First-principles data

[r²SCAN] Ti2Rh2Cu2InAl (P-4m2): Re εr at 633 nm wavelength = 1.7, imaginary permittivity ε″ at 633 nm = 20